First-principles data

Calculations on AlCo6P4 (P-6m2) with HSE yield a mean density of states in a window of roughly ±0.4 eV centred on EF of 0.379 states/eV per atom.
Calculations on AgAu₂TeSe₃I (Cm, #8) with r²SCAN yield a lowest zone-center optical phonon frequency (negative if imaginary) of 20.49 cm⁻¹.
Calculations on CsI2 (C2/m) (+2.25% shear strain between [010] and [100]) with MACE-MPA-0+D3(BJ) (machine-learned potential) yield a lowest zone-center optical phonon frequency (negative if imaginary) of 18.09 cm⁻¹.
Calculations on CoAsO4 (C2/m) (-2.4% biaxial strain in the (100) plane) with rVV10 yield a V/N of 10 Å^3/atom.
Calculations on PF₅ (P6₃/mmc, #194) (at 0.5 gigapascals) with PET-MAD-S 1.6+D3(BJ) (machine-learned potential) yield a V/N of 12 Å^3/atom.
Calculations on MnCu₂Al Heusler alloy with PBEsol+DMFT yield a largest lasting magnetic moment of any d shell in the paramagnetic regime of 3.338 μB and a maximum short-time (τ = 0) d-shell moment of 3.510 μB.
With r²SCAN, we obtain for Ca₂SSe (R3̄m, #166) (uniaxial [0001] strain of -0.75%) an average strain perpendicular to the loading direction of 0.197 %.
With GGA-PBEsol, we obtain for AlB₂PAs₂ (Imm2, #44) (uniaxial [010] strain of +2%) a V/N of 16 Å^3/atom.